Computed values

[LAK on r2SCAN geometries] amorphous oxide with a metal composition of In:Ga:Zn = 2:1:1, O atom (bonded to 1 In and 2 Zn at 1.92 to 2.05 Å), defect-free, melt-quenched sample 5 (remark: such values missed their lab check; a learned potential made the glass; the sign means little, as η is near 1): C_Q(¹⁷O) = 4.42 MHz
[r2SCAN meta-GGA] amorphous In-Ga-Zn oxide (In:Ga:Zn = 10:1:1), O atom (bonded to 3 In at 2.05 to 2.18 Å), defect-free, quenched sample 2 (remark: such values missed their lab check; a learned potential made the glass): C_Q(¹⁷O) = 3.75 MHz, asymmetry parameter of the nuclear quadrupole interaction = 0.33
[HSE06 on r2SCAN geometries] am-InGaZnO₄, O atom (bonded to 1 In, 2 Ga and 1 Zn at 1.86 to 2.17 Å), defect-free, melt-quenched sample 8 (remark: such values missed their lab check; a learned potential made the glass): C_Q(¹⁷O) = 2.83 MHz
[r2SCAN meta-GGA] amorphous In-Ga-Zn oxide (In:Ga:Zn = 2:1:2), O atom (bonded to 4 In; 3.42 Å from the defect) at an O vacancy holding one H (charge +1; as H on metal; the missing O was bonded to 2 In, 1 Ga and 1 Zn; nearest metals Zn at 1.9 Å, In at 2.2 Å, Ga at 2.4 Å, In at 2.6 Å and Zn at 3.1 Å) (remark: such values missed their lab check; a learned potential made the glass): C_Q(¹⁷O) = -0.54 MHz, asymmetry parameter of the nuclear quadrupole interaction = 0.13